According to DFT (PBEsol), V_S^0 in ReSTe (I-4m2) (24-atom cell) (remark: doubtful) has a total magnetic moment per cell of 0.231 μ_B and a highest spin magnetic moment among all atomic sites of 0.158 μ_B.
At the DFT (PBEsol) level, sodium auride (Pm-3m) shows an atomic volume of 20 A^3/atom.
According to PW91, a (010) film of InGaAlAs3 (about 10 Å thick ({100} on the underlying tetragonal axes), with P for the outermost As) has an EA of 4.3 eV.
At the DFT-LDA level, ZrSnSi2SO7 (Cm) shows a harmonic average of the effective mass of holes over crystal directions of 1.221 m_e and a mixing enthalpy with respect to Cm Zr2Si2SO7 and Cm Sn2Si2SO7 of -31.79 meV atom⁻¹.
At the DFT (PBEsol) level, ordered Ti0.75Zr0.25O2 (P-42m) shows an atomic volume of 10 A^3/atom.
At the LDA (VWN) level, a sheet of Ga2SeS (P-3m1) (3 layers) shows a calculated lowest direct bandgap of 1.397 eV.
According to HSE06@PBE, the (010) surface of LiBO2 (P21/c) (8.7 Å film) has a valence band maximum below the vacuum level of 7.8 eV.
According to DFT (PBE), LiZn (Cmmm) has a calculated density of 4.078 g/cc, a mean distance to the closest neighbouring atom of 2.637 Å, a lattice constant a of 4.400 Å, a b-axis lattice constant of 9.214 Å, a unit-cell edge length c of 4.358 Å and a mean interatomic distance between lithium and its 12 nearest neighbouring atoms of 2.811 Å.